Calculated properties

| Compound | Space group | System | Theory | Vacuum work function [eV] |
|---|---|---|---|---|
| Ag₂PtY₃ (116) surface | P4/mmm | - | r2SCAN | 3.2 |
| Ho5Tl4 | P63/mcm | (0001) surface | r2SCAN | 3.1 |
| Ga₃Nb₅ (211) surface | I4/mcm | - | r2SCAN | 3.7 |
| ZrGe₂ (010) surface | Cmcm | - | r2SCAN+rVV10 | 4.3 |
| Ta₅Se₂ (001) surface | I4/mmm | - | r2SCAN+rVV10 | 3.9 |
| InRu₄Zr₃ (100) surface | Im3̄m | - | r2SCAN | 3.8 |
| hexagonal FeGe (0001) surface | P6/mmm | - | r2SCAN | 5.0 |
| Al₂Pt₂La (103) surface | P4/nmm | - | r2SCAN | 3.8 |
| Sn₃Sb₄ (0001) surface | R3̄m | - | RPBE | 4.1 |
| CuHgSe2 | I-42d | (102) surface | r2SCAN | 5.7 |
| Au₅La₂Ge₃ (120) surface | Ibam | - | r2SCAN | 4.1 |
| Al₄Ag₄Sc₃ (114) surface | Immm | - | LDA | 4.2 |
| BiAu₂Ca₂ (111) surface | P4/mbm | - | r2SCAN+rVV10 | 3.4 |
| PdMg₂La (112) surface | Cmcm | - | r2SCAN | 3.5 |
| IrCaGe₂ (100) surface | Immm | - | r2SCAN | 3.9 |
| Pd₄Fe₃ (311̄) surface | C2/m | - | r2SCAN | 4.7 |
| Mo₃B₂ (201) surface | P4/mbm | - | r2SCAN | 4.7 |
| RuLaSiN (101) surface | P4/nmm | - | r2SCAN | 2.3 |
| Ca2SiN2 | P42/mbc | (110) surface | r2SCAN | 3.1 |
| Y6In2N | Fm-3m | (111) surface | r2SCAN | 3.6 |
| InSn2As | I-42d | (110) surface | r2SCAN+rVV10 | 4.1 |
| RuNb₂Ta₃ (100) surface | Imma | - | r2SCAN | 4.5 |
| MoAl2 | Fddd | (111) surface | r2SCAN | 4.3 |
| Ag₈Y (301) surface | I4/mmm | - | r2SCAN | 4.0 |
| Sb3Te2 | P-3m1 | (0001) surface | r2SCAN | 4.3 |
| Ti5Si4 | Pnma | (301) surface | r2SCAN | 3.9 |
| BeZr₃P₂ (201) surface | Pnma | - | r2SCAN+rVV10 | 3.8 |
| CaPtGe2 | Immm | (100) surface | r2SCAN | 4.0 |
| Bi₃Pd₂Ca₃ (010) surface | Cmcm | - | r2SCAN+rVV10 | 3.3 |
| Ti₃Zr₄ (101̄2) surface | P6₃/m | - | r2SCAN | 3.7 |
| SnNbNi₂ (110) surface | Fm3̄m | treated as non-magnetic | LDA | 4.8 |
| Zr₂SbP (101̄0) surface | P6₃/mmc | - | r2SCAN | 4.2 |